Q: What does DFT (PBEsol) give for rhombohedral CaY2Al9 (space group #166)?
A: The enthalpy of formation is -0.34 eV per atom.

Task: estimate the BEEF-vdW result for monoclinic Sn4Se3S3 (space group #10).
Answer: enthalpy of formation -0.38 eV per atom

Q: What does DFT-LDA give for rhombohedral Pb7S5SeTe (space group #160)?
A: The enthalpy of formation is -0.56 eV per atom.

Q: What does DFT (r2SCAN) give for cubic RbNbF3 (space group #221) (remark: doubtful: the cells may be in different spin or electronic states, so their differences needn't come from the stated change)?
A: The enthalpy of formation is -2.31 eV per atom.

Task: estimate the DFT-LDA result for tetragonal HfTaZnGa (space group #119).
Answer: enthalpy of formation -0.24 eV per atom

Task: estimate the DFT (PBEsol) result for Ti3TaSn2 (space group P-3m1).
Answer: enthalpy of formation -0.36 eV per atom

Task: estimate the WC result for tetragonal MgAgP (space group #129) (remark: doubtful: it includes the strain energy of another functional's geometry).
Answer: enthalpy of formation -0.31 eV per atom

Task: estimate the DFT-LDA result for MgScNO (space group Pmma) (remark: doubtful: it includes the strain energy of another functional's geometry).
Answer: enthalpy of formation -2.49 eV per atom